formula, symmetry, method, result, measured
TaB2, "Pmmn, No. 59", DFT-r2SCAN, density 10.72 g/cm³; mean distance to the nearest neighbour 1.988 Å; lattice constant a 3.002 Å; lattice constant b 4.821 Å; lattice constant c 4.336 Å; mean distance from the Ta site to its 8 nearest neighbours 2.386 Å, "TaB2 (AlB2 type, P6/mmm): density 12.6 g/cm³ (X-ray)"
Y3ScAg4, "Im-3m, No. 229", DFT-PBEsol, density 6.985 g/cm³; mean distance to the nearest neighbour 3.061 Å; lattice constant a 7.070 Å; mean distance from Y to its 8 nearest neighbours 3.061 Å; mean distance from Sc to its 8 nearest neighbours 3.061 Å, -